{"compound": "FeNi2Ge", "space_group": "P4/mmm", "method": "r2SCAN", "Vzz(Ge) [×10²¹ V/m²]": 2.68, "asymmetry parameter η of the Ge EFG tensor": 0.00, "Ge quadrupolar coupling constant CQ (absolute value) [MHz]": 12.7, "max. NQR freq. (Ge) [MHz]": 2.11}
{"compound": "MoW2YO8", "space_group": "P2/c", "method": "r2SCAN+U", "Vzz(Y) [×10²¹ V/m²]": -9.56, "asymmetry parameter η of the Y EFG tensor": 0.62, "Vzz(W) [×10²¹ V/m²]": -10.7, "asymmetry parameter η of the W EFG tensor": 0.85, "Vzz(Mo) [×10²¹ V/m²]": -9.22, "asymmetry parameter η of the Mo EFG tensor": 0.31}
{"compound": "Au2Pd6Ca", "space_group": "P4_2/mnm", "method": "r2SCAN", "Vzz(Ca) [×10²¹ V/m²]": 0.66, "asymmetry parameter η of the Ca EFG tensor": 0.06, "Ca quadrupolar coupling constant CQ (absolute value) [MHz]": 0.651, "max. NQR freq. (Ca) [MHz]": 0.139}
{"compound": "Ta2CrCa2O8", "space_group": "P-1", "method": "r2SCAN+U", "Vzz(Cr) [×10²¹ V/m²]": 2.19, "asymmetry parameter η of the Cr EFG tensor": 0.61, "Cr quadrupolar coupling constant CQ (absolute value) [MHz]": 7.95, "max. NQR freq. (Cr) [MHz]": 4.21}
{"compound": "Cu2TlRbI4", "space_group": "I222", "method": "r2SCAN+rVV10", "Vzz(Rb) [×10²¹ V/m²]": 1.93, "asymmetry parameter η of the Rb EFG tensor": 0.60, "Rb quadrupolar coupling constant CQ (absolute value) [MHz]": 6.23, "max. NQR freq. (Rb) [MHz]": 3.30, "Vzz(Tl) [×10²¹ V/m²]": -5.15, "asymmetry parameter η of the Tl EFG tensor": 0.05}
{"compound": "AlGaCuNb", "space_group": "Pmmm", "method": "r2SCAN", "Vzz(Nb) [×10²¹ V/m²]": -1.80, "asymmetry parameter η of the Nb EFG tensor": 0.69, "Nb quadrupolar coupling constant CQ (absolute value) [MHz]": 13.9, "max. NQR freq. (Nb) [MHz]": 2.22, "Vzz(Cu) [×10²¹ V/m²]": 4.64, "asymmetry parameter η of the Cu EFG tensor": 0.27}
{"compound": "CsAc2IO8", "space_group": "P2/m", "method": "r2SCAN", "Vzz(I) [×10²¹ V/m²]": -5.41, "asymmetry parameter η of the I EFG tensor": 0.28, "I quadrupolar coupling constant CQ (absolute value) [MHz]": 89.9, "max. NQR freq. (I) [MHz]": 26.6}
{"compound": "MnPb2I6", "space_group": "P-31m", "method": "r2SCAN+U+rVV10", "Vzz(Pb) [×10²¹ V/m²]": 3.01, "asymmetry parameter η of the Pb EFG tensor": 0.00, "Vzz(Mn) [×10²¹ V/m²]": -0.27, "asymmetry parameter η of the Mn EFG tensor": 0.00, "Mn quadrupolar coupling constant CQ (absolute value) [MHz]": 2.17, "max. NQR freq. (Mn) [MHz]": 0.651}